Computed values

| formula | space group | case | theory | remark | result |
|---|---|---|---|---|---|
| SiHOC(CH3)(CHC(CH3)(O)) adsorbed on Si-terminated IrSi(011) (axes b < a < c) | - | - | rev-vdW-DF2 | - | shortest O-Si distance (adsorbate O, surface Si) 1.69 Å; shortest C-Si distance (adsorbate C, surface Si) 1.96 Å; shortest Si-Ir distance (adsorbate Si, surface Ir) 2.33 Å; max. C-C bond length (adsorbate) 1.52 Å; largest C-O bond length inside the adsorbate 1.45 Å; intra-adsorbate O–Si bond length 1.65 Å |
| cubic zinc-blende Al$_{0.75}$Sc$_{0.25}$N with 12.5% of the cations substituted by Y | - | stress-free, Al$_{30}$Sc$_{12}$Y$_{6}$N$_{48}$ SQS supercell, one configuration | r2SCAN+rVV10 | - | mean Bader charge on Al atoms 2.48 e; mean Bader charge on Sc atoms 1.86 e; mean Bader charge on Y atoms 1.94 e; mean Bader charge on N atoms -2.26 e |
| third transition state in the aqueous cleavage of the B-O bond of B(OH)2-OSi(OH)3 (a cluster model of borosilicate glass) by HF with HCl | - | 3 further explicit waters, etchant at 1 mol/L, its parts already together, associative path; at this point: B-O breaks | ωB97M-V/SMD//B3LYP-D4 | - | Wiberg bond order between the central B and the leaving O 0.26; central B atomic charge (IAO) 1.02 e; net atomic charge of the leaving O from IAO population analysis -0.83 e |
| gas-phase oxidative addition Ru(C2H5)Cp(CO) + CH3OH → RuH(C2H5)(CH3O)Cp(CO) | - | - | PBE0-D3(BJ)//ωB97X-D3(BJ) | the same calculation in ωB97M-V missed its lab check on activation energies | Δ‡H at 298 K (singlet PES, referenced to separated reactants) 89.1 kJ mol⁻¹ |
| Au2 Sc2 Sn1 | P4/mbm | structure optimized with r2SCAN | LAK + Boltzmann transport with a constant mean free path | the same calculation in r2SCAN missed its lab check; so anisotropic that a polycrystal's value can lie far from the mean | ordinary R$_{H}$ at 295 K (H ∥ a, low-field limit, negative if electron-like) -1.51 ×10⁻¹⁰ m³/C; low-field ordinary R$_{H}$ (295 K, H ∥ c) 9.53 ×10⁻¹⁰ m³/C; direction-averaged ordinary low-field Hall coefficient R$_{H}$ at 295 K (negative for electrons) 2.17 ×10⁻¹⁰ m³/C |
| aqueous species Ru(C$_{2}$O$_{4}$)(H$_{2}$O)$_{4}$⁺ | - | octahedral, doublet, ligand bound by 2 carboxyl O; ligand, in any protonation state: oxalate | ωB97M-V/SMD//B3LYP-D4 with no outer waters | - | partial charge on Ru from IAO population analysis 1.41 e; intrinsic atomic orbital charge on the oxalate ligand -1.31 e; mean q$_{IAO}$ per H₂O ligand 0.23 e; most positive H atomic charge (IAO) 0.454 e; spin population on Ru 0.94 |
| MoSi2-type Ti$_{2}$Pd | I4/mmm | structure optimized with r2SCAN | r2SCAN + Boltzmann transport with a constant mean free path | this method missed its lab check; the bands' parts of the mean Hall coefficient nearly cancel, so unequal scattering could change even its sign | apparent charge-carrier density from the modulus of the mean Hall constant at 295 K 19.8 ×10²² cm⁻³; Hall mobility per nanometre of carrier mean free path (T = 295 K) 0.282 cm² V⁻¹ s⁻¹ |
| monoclinic hafnium oxide | - | substitutional tin on the hafnium site (SnHf), energetically preferred configuration in each charge state | DD-r2SCAN | the supercell may bias an open shell's anisotropy; not checked against measurements | lowest principal value of the force dipole tensor at defect charge q = +1, Fermi level at the top of the valence band (positive when it dilates the crystal) -2.4 eV; elastic dipole P$_{mid}$ (intermediate eigenvalue, positive for outward expansion of the crystal), charge +1, E$_{F}$ = VBM 1.8 eV; largest principal value of the elastic dipole tensor in charge state +1 with the Fermi level at the VBM (positive for lattice expansion) 2.8 eV |
| amorphous InGaZnO$_{4}$ (a-InGaZnO$_{4}$) | - | O atom (neighbours Ga at 1.80 Å (which has 4 O), Ga at 1.92 Å (5 O), In at 2.05 Å (6 O); 3.41 Å from the defect) at an O vacancy (charge +2; the missing O was bonded to 2 Ga and 1 Zn; nearest metals Ga at 2.3 Å, Zn at 2.6 Å, Ga at 3.0 Å, Ga at 3.4 Å and Zn at 3.4 Å) | r2SCAN ΔSCF | not checked against measurements; a learned potential made the glass; without the cell's charged background, about 0.2 eV higher per unit of positive charge | ΔE$_{B}$(O 1s) with respect to the pristine-film O average -0.37 eV |
| monoclinic HfO$_{2}$, space group P21/c, doped with aluminum (6.25% of cation sites) and containing 1.56% compensating oxygen vacancies | - | coherent with the (111) plane of the polar phase at -1% biaxial strain, in its own most stable orientation, one SQS supercell (Hf$_{30}$Al$_{2}$O$_{63}$) | r2SCAN+rVV10 | the monoclinic phase is strongly distorted | cell volume normalised by the number of cation sites 34.05 Å^3; mean biaxial stress (tension positive) 0.6 GPa |
| α-cristobalite SiO$_{2}$(101) slab terminated by 4.9 single Si–OH groups per nm² of surface | - | etch step (*NH)SiF3 + HF(g) + H2O(g) → *NH2 + H2O(g) + SiF4(g) (HF breaking the last Si-N back bond, with H2O as the proton's relay), lateral cell size: 1.63 nm² | RPBE//r2SCAN+rVV10 | not checked against measurements | total binding energy of the two coadsorbed reactants relative to the free molecules and surface (negative if bound) -0.77 eV; ΔE (separated reactants → separated products) -0.86 eV; reaction energy before product desorption (relative to isolated reactants) -0.79 eV; E$_{des}$ (both gaseous products together) -0.08 eV |
| CuAl$_{2}$ (copper dialuminide) | I4/mcm | free-standing 1.35 nm diameter [100] nanowire, 60 atoms per unit cell, composition Al$_{40}$Cu$_{20}$, T = 300 K, transport along the wire axis | PBEsol on rescaled r2SCAN geometries | not checked against measurements; partly reconstructed from the ideal cut; the k-mesh may miscount a channel | Sharvin conductance at a Fermi-level offset of -0.2 eV 8.47 G₀; Sharvin conductance at a Fermi-level offset of -0.1 eV 7.59 G₀; Sharvin conductance at a Fermi-level offset of +0.1 eV 9.19 G₀; Sharvin conductance at a Fermi-level offset of +0.2 eV 7.94 G₀ |
| wurtzite GaN with 25% Ca and 25% Hf on the cation sublattice | - | stress-free, Ga$_{24}$Ca$_{12}$Hf$_{12}$N$_{48}$ SQS supercell, one configuration | r2SCAN+rVV10 | - | mean BEC of N perpendicular to c -2.80 e; mean Born effective charge of nitrogen parallel to the c axis -2.94 e |
| clean (0001) facet of Ru | - | reaction PhSH → SPh* + H* (by S-H scission; PhSH = benzenethiol), 1.01 nm² periodic slab model | rev-vdW-DF2//r2SCAN+rVV10 | not checked against measurements | energy change from isolated reactants to adsorbed products, surface annealed -4.50 eV |
| wurtzite GaN with 12.5% Zn and 12.5% Hf on the cation sublattice | - | σ = 0, Ga$_{36}$Zn$_{6}$Hf$_{6}$N$_{48}$ SQS (one configuration), lowest path found for P reversal of 48 f.u., no constraint on the path | PBEsol | not checked against measurements | transition-state energy for polarization switching, relative to the initial polar state 87.0 meV per formula unit |
| amorphous 1:2:1 indium-gallium-zinc oxide | - | O atom (neighbours Ga at 1.82 Å (which has 4 O), In at 2.06 Å (4 O), In at 2.24 Å (5 O); 3.21 Å from the defect) at an O vacancy (charge +2; the missing O was bonded to 2 Ga and 1 Zn; nearest metals Zn at 2.1 Å, Ga at 2.7 Å, Ga at 2.9 Å, Ga at 3.3 Å and Ga at 3.3 Å) | LAK on r2SCAN geometries | such values missed their lab check; a learned potential made the glass; includes a lasting rearrangement of the glass; the sign means little, as η is near 1 | ¹⁷O NMR quadrupolar coupling parameter C_Q 4.45 MHz; asymmetry parameter η of the electric field gradient tensor 0.93 |
| Cu$_{2}$O(100) with a bridging OH density of 5.6 nm⁻², as a model of the native oxide on Cu | - | reaction RuCpEt(CO)2 → C9H9O2Ru* + H* (by C-H scission; RuCpEt(CO)2 = dicarbonyl(cyclopentadienyl)(ethyl)ruthenium), 1.43 nm² surface unit cell, gas-phase pressure of 10 Pa | transition-state theory on rev-vdW-DF2//r2SCAN+rVV10 | this method missed its lab check on sticking probabilities; a by-product's leaving isn't counted; the product can fall back, so it assumes a further step that takes 1 s; with estimated vibrations | log10 of the net rate per site in s⁻¹ at 150 °C, ignoring competing reactions -9.3; log10 of the net rate per site in s⁻¹ at 250 °C, ignoring competing reactions -8.5; log10 of the net rate per site in s⁻¹ at 350 °C, ignoring competing reactions -9.3; log10 of the net rate per site in s⁻¹ at 450 °C, ignoring competing reactions -9.9 |
| porous organosilicate glass (SiCOH) with two methyl groups to three Si (modelled as Si27C18O45H54) | - | reaction Si-O + HCl → Si-Cl + H-O of one molecule with one Si-O bond, at one 1.62 Å bond picked as typical, with the attacked Si bonded to 3 O and 1 C, and the leaving O to 2 Si at an angle of 150° to the bond | r2SCAN+rVV10 | the glass is a bond-switching model | zero-point contribution to the precursor-state energy (referenced to the gas-phase molecule and pristine glass) 0.05 eV; ZPE correction to the reaction energy (from the gas-phase molecule and pristine glass) 0.13 eV |
| a shorted capacitor of polar (Pca21) ZrO2 (001) between Mo-ended MoN(0001) electrodes | - | 8 cation planes thick, NiAs-type MoN strained to fit the film, abrupt single-domain model, polarization counted from cubic fluorite | r2SCAN+rVV10 | not checked against measurements; the electrode is strained by up to 7.6% | out-of-plane polarization change ΔP$_{z}$ from cubic fluorite to the film-center structure at zero field 63.6 μC/cm2; mid-film electric displacement 65.5 μC/cm2; through-thickness strain in the middle of the film relative to bulk strained to the same in-plane lattice -0.4 % |
| reaction Mo(PhEt)2* → Mo(cyclo[C(CHCH3)CHCHCHCHCH])(PhEt)* + H* on Mo(110) precovered with 4.6 H per nm² | - | 1.75 nm² cell, PhEt: ethylbenzene | RPBE//rev-vdW-DF2 | any barrier to entering the layer is left out | transition-state energy referenced to the vapour-phase reactant 0.81 eV |
| wurtzite AlN with 12.5% Ca and 12.5% Zr on the cation sublattice | - | fully relaxed, single Al$_{36}$Ca$_{6}$Zr$_{6}$N$_{48}$ SQS, single domain | r2SCAN+rVV10 | not checked against measurements | stress-form piezoelectric constant (e33) 2.00 C/m²; stress-form piezoelectric constant (e31) -0.68 C/m²; stress-form piezoelectric constant (e15) -0.30 C/m²; effective e$_{31}$ of a clamped film -1.66 C/m² |
| diamond cubic silicon | Fd$\bar{3}$m | germanium–tin complex (GeSi–SnSi), charge 0, atom: Si with 3 Si at 2.34 Å and 1 Sn at 2.53 Å, 2.5 Å from the defect | PBEsol ΔSCF on r2SCAN geometries | such values missed their lab check; one k-point can split like atoms by about 0.3 eV; the frozen core may make Si's shifts 10 to 20% too large | ΔE$_{B}$(Si 2p) relative to the perfect crystal -0.14 eV |
| V_O–N complex near the a-HfO$_{2}$/a-InGa$_{3}$Zn$_{2}$O$_{8}$ interface | - | 0.2 Å into the a-HfO$_{2}$ from interface 1 | HSE06 | one site in one model; not checked against measurements | N binding energy at fixed charge state q = 0 (free-atom reference, positive = bound) 3.87 eV |
| bare tetragonal W2N(001), of the β-Mo2N type | - | H2 adsorbed, 1.46 nm² cell, gas at 10 Pa | transition-state theory on optB88-vdW//r2SCAN+rVV10 | not checked against measurements; its electronic state is in doubt; the adsorbed molecule has a nearly broken bond; the slab has a lower form | log10(θ) at adsorption-desorption equilibrium for the intact molecule, 250 °C, reactions ignored -5.0 |
| aqueous [Co(C6H4N3)(H2O)5]²⁺ | - | octahedral, quintet, ligand bound by 1 ring N; ligand, in any protonation state: benzotriazole | ωB97M-V/SMD//B3LYP-D4 with 12 explicit outer waters | a ligand is largely a radical, so the oxidation state is only formal; a species' energy may be somewhat high, as it was relaxed in another filling of its open shell | net IAO charge on the outer-sphere waters 0.41 e |
| a-In-Zn-O (cation ratio In:Zn = 1:1) | - | Zn atom (neighbours O at 1.84, 1.89 and 2.01 Å; nearest metal Zn at 2.82 Å; 2.4 Å from the defect) at an O vacancy (charge +1; the missing O was bonded to 1 In and 3 Zn; nearest metals In at 1.7 Å, Zn at 2.2 Å, Zn at 2.4 Å, Zn at 2.9 Å and Zn at 3.3 Å) | LAK on r2SCAN geometries | a learned potential made the glass; it may ionize in a larger cell; this form is never the stable one in HSE06 | site-projected s spin magnetisation (PAW sphere) 0.001 electrons; p-electron spin moment of the atom within its PAW sphere 0.015 electrons; d component of the site-projected spin magnetisation (PAW sphere) 0.017 electrons |
| gas-phase dissociative electron attachment e⁻ + Si(iBu)F3 → Si(iBu)F2 + F⁻ | - | - | r2SCAN-D4//ωB97X-D3(BJ) | not checked against measurements | reaction threshold energy from thermochemistry at 0 K 3.60 eV |
| Sn in place of one Ir atom 0.3 Å below the Al/Ir-terminated IrAl(110) surface | - | - | RPBE on rescaled rev-vdW-DF2 geometries | the same calculation in rev-vdW-DF2 missed its lab check on pure metals | impurity formation energy E$_{form}$ for Sn in place of Ir, relative to the elemental solids α-Sn and Ir 0.80 eV; ΔE$_{seg}$ (this site minus the equivalent site at 4.4 Å depth) -3.20 eV |
| •Si≡O_3 centre near the Si(001)/SiO$_{2}$ interface (model 4) | - | 3.3 Å into the a-SiO$_{2}$ from interface 1 | HISS | one site in one model; its depth differs with its charge; the same calculation in HSE06 missed its lab check | defect level (+1/0) above E$_{V}$ of silicon 0.96 eV |
| clean GaN(000-1)-2×2 with Ga adatoms | - | reaction H2(g) → H* + H* (dissociative adsorption; H goes to the N rest atom and H to the Ga adatom) at an adatom and the nearest rest atom (bare Ga and bare N), 1.05 nm² cell | r2SCAN+rVV10 | not checked against measurements | binding energy before reaction (negative if bound) -0.10 eV; ΔE$_{rxn}$ from the separated reactants to the product -2.86 eV |
| the gas-phase oxidative addition Ru(dmbd)(CO)2 + CH3OH → RuH(CH3O)(dmbd)(CO)2 | - | dmbd: 2,3-dimethylbutadiene | r2SCAN-D4//ωB97X-D3(BJ) | the same calculation in ωB97M-V missed its lab check on transition metals' reaction enthalpies; a species has a lower, rearranged form; the path may end in a higher isomer of the product | ΔH$_{rxn}$ at 298 K 0.0 kJ mol⁻¹ |
| clean (110) facet of W | - | reaction HfCp(NMe2)3 → C11H22HfN3* + H* (by C-H scission; HfCp(NMe2)3 = (cyclopentadienyl)tris(dimethylamido)hafnium) at a full inhibitor layer of trimethylamine (bound by NMe3 → C3H8N* + ½ H2; 3.4 per nm²), less one molecule per cell,, 1.48 nm² surface unit cell, gas-phase pressure of 10 Pa | transition-state theory on rev-vdW-DF2//r2SCAN+rVV10 | not checked against measurements; assumes that the H is carried off; with estimated vibrations | log10 of the net rate per site in s⁻¹ at 150 °C, ignoring competing reactions -6.4; log10 of the net rate per site in s⁻¹ at 250 °C, ignoring competing reactions -6.5; log10 of the net rate per site in s⁻¹ at 350 °C, ignoring competing reactions -6.6 |